| crystal | symmetry | method | result |
|---|---|---|---|
| Ho1 K1 Mo2 O8 | #60 | r²SCAN | average Bader volume of K 20.6 Å3; average Bader volume of Ho 12.5 Å3; average Bader volume of Mo 9.9 Å3; average Bader volume of O 15.7 Å3 |
| C1 N1 P2 Ti4 | #164 | r²SCAN | average Bader volume of Ti 8.7 Å3; average Bader volume of C 13.5 Å3; average Bader volume of P 19.3 Å3; average Bader volume of N 12.2 Å3 |
| MnAu₂(CN)₈·8H₂O | #2 | r²SCAN+rVV10 | average Bader volume of Mn 9.9 Å3; average Bader volume of Au 20.0 Å3; average Bader volume of C 11.6 Å3; average Bader volume of O 18.8 Å3; average Bader volume of N 22.1 Å3; average Bader volume of H 1.8 Å3 |
| La2NiSi3 | P6/mmm | r²SCAN | average Bader volume of La 22.2 Å3; average Bader volume of Ni 18.0 Å3; average Bader volume of Si 21.3 Å3 |
| RbKUO4 | I4mm | r²SCAN | average Bader volume of Rb 25.6 Å3; average Bader volume of K 20.8 Å3; average Bader volume of U 14.2 Å3; average Bader volume of O 16.7 Å3 |
| Cl8 Fe2 V1 | #12 | r²SCAN+U+rVV10 | average Bader volume of Fe 11.2 Å3; average Bader volume of V 10.5 Å3; average Bader volume of Cl 30.0 Å3 |
| Br5 In2 Li1 Sr1 | #36 | r²SCAN+rVV10 | average Bader volume of Li 3.9 Å3; average Bader volume of Sr 19.3 Å3; average Bader volume of In 30.3 Å3; average Bader volume of Br 39.5 Å3 |
| La2RuIr3Si4 | P-4m2 | r²SCAN | average Bader volume of La 19.4 Å3; average Bader volume of Ru 18.8 Å3; average Bader volume of Ir 23.5 Å3; average Bader volume of Si 12.0 Å3 |